Calculated properties

Crystal; Space group; System; Theory; Remark; Result
Bi3Pt2As; P2_1, No. 4; spin-restricted; r2SCAN; -; formation energy -0.28 eV/atom
SnZn2Hf; P4/mmm, No. 123; -; r2SCAN+rVV10; -; net magnetic moment 0.00 μB/atom
ZnBe3Te4; P-43m; -; r2SCAN; -; "density 5.19 g/cm³; energy above competing phases 17 meV/atom; cohesive energy 3.22 eV/atom"
BaSiO3; C2/c; (10-1) surface; r2SCAN; -; "semilocal electron affinity 1.39 eV; semilocal ionisation energy 6.59 eV"
SnTaTi2; Fm-3m, No. 225; -; r2SCAN; -; net magnetic moment 0.00 μB/atom
ReTi12Zr3Ba16O48; R3m, No. 160; -; HSE06; -; calculated band gap 2.18 eV
chalcopyrite SnZnP2; -; -; r2SCAN+rVV10; -; volume 22.4 Å³/atom
Ge2Te3; C2/c; -; HSE06; -; "calculated least direct gap 1.44 eV; calculated band gap with spin-orbit coupling 1.19 eV"
C54 TiGe2; Fddd; (101) surface; r2SCAN; -; surface energy 1.43 J/m2
Zn4Cd4Mg8TeS15; Cm, No. 8; -; r2SCANh; -; "calculated band gap with spin-orbit coupling 2.89 eV; density 3.42 g/cm³; energy above competing phases 48 meV/atom"
NiFe4; Fmmm, No. 69; (011) surface; r2SCAN; -; work function 4.38 eV
LiCu2PS4; Pmn21; -; r2SCAN; -; "density 3.40 g/cm³; energy above competing phases -7 meV/atom; cohesive energy 3.69 eV/atom"
Lu2MgNi9; R3m; -; r2SCAN; -; "largest atomic moment 0.40 μB; magnetisation 0.20 T; size of the spin polarisation at Fermi level 49 %; lead of parallel spins over the best other order 6 meV per magnetic atom"
AuLaCaSi3; Fmmm, No. 69; -; r2SCAN; 86% if the elements aren't told apart; share of the equilibrium shape on its main form of face 59 %
Ir2Hf3Y; Pmc2_1, No. 26; (012) surface; r2SCAN; -; surface energy 1.81 J/m2
Ta2MgO4; Pnnm, No. 58; (010) surface, on: cation; r2SCAN; -; "adsorption energy of H2O on a metal or metalloid ion -1.26 eV; adsorption energy of NH3 on a metal or metalloid ion -1.41 eV; adsorption energy of H2O on a metal or metalloid ion less that of NH3 0.15 eV"
SnZr2Er; Cmcm, No. 63; -; r2SCAN; -; formation energy -0.36 eV/atom
Ga2BaAs2; P2_1/c, No. 14; -; HSE06 with spin-orbit coupling where it matters, averaged at 300 K, over all directions; -; mean hole mass in HSE06 0.59 mₑ
ScZn2SbO6; R3, No. 146; -; r2SCAN+rVV10; -; "shear modulus 85 GPa; Young's modulus 223 GPa"
MgInF5; C2/c; -; r2SCAN; -; formation energy -3.11 eV/atom
Cu2Pt3Nd; P6/mmm, No. 191; -; r2SCAN; 4f moments left out; net magnetic moment 0.00 μB/atom
Ga7PdCe2; P4mm, No. 99; -; r2SCAN; -; formation energy -0.66 eV/atom
AlAu11Ca; C2/m, No. 12; -; r2SCAN; -; volume 18.8 Å³/atom
Zr3Er4O12; P-1, No. 2; -; r2SCAN; 4f levels left out; calculated band gap 4.72 eV